DFT results

Formula  Case  Functional  Remark  Oxygen-17 quadrupolar coupling C_Q [MHz]  η (EFG)
amorphous InGaZnO4  O atom (bonded to 2 Ga and 1 Zn; 1.91 Å from the defect) at interstitial H (charge +1; as a hydroxyl; nearest metals In at 2.6 Å, Ga at 2.7 Å, Zn at 2.7 Å, Zn at 2.8 Å and Ga at 3.0 Å)  r2SCAN  such values missed their lab check; a learned potential made the glass  4.33  0.61